Formula, Symmetry, System, Method, Remark, Result
Li3TaO4, Pmn21, -, r2SCAN meta-GGA, signs depend on the cell's orientation, electronic term of the EO tensor element r33 -0.15 pm/V; electronic term of the EO tensor element r13 0.39 pm/V; electronic term of the EO tensor element r51 0.37 pm/V; electronic term of the EO tensor element r42 0.37 pm/V; electronic term of the EO tensor element r23 0.40 pm/V
Y2Si4CN6, "P21/c, No. 14", at a temperature of 600 K, r2SCAN meta-GGA, -, κL ∥ a (within one 100 nm grain) 2.2 W m-1 K-1; κL ∥ b (within one 100 nm grain) 1.7 W m-1 K-1; phonon thermal conductivity in the c direction inside one 100 nm grain 2.2 W m-1 K-1